DFT results

formula	space group	system	functional	remark	result
HfZrO₄ (HZO)	Pc	(Y_Zr + Sc_Hf) complex, polar orthorhombic phase, Hf and Zr in alternate (001) planes, charge 0, atom: Y with 7 O at 2.19 to 2.36 Å, part of the defect	PBEsol ΔSCF on r²SCAN geometries	such values missed their lab check, which had only other elements	Y 3d binding energy minus that of yttrium substituting for hafnium in charge state -1 0.32 eV
cubic yttrium oxide	Ia3̄	(Oᵢ + Al_Y) complex, charge 0, on the Y site with 6 O at 2.25 to 2.33 Å, atom: Y with 7 O at 2.23 to 2.46 Å, 2.5 Å from the defect	r²SCAN ΔSCF	such values missed their lab check, which had only other elements	Y 3d BE shift referenced to the same crystallographic site in the pristine host -0.06 eV; Y 3d BE shift referenced to the mean over Y sites in the pristine host -0.09 eV; initial-state component of the yttrium 3d XPS chemical shift, referenced to the same crystallographic site in the defect-free host -0.06 eV; final-state contribution to the Y 3d core-level shift relative to the same site in the perfect crystal 0.00 eV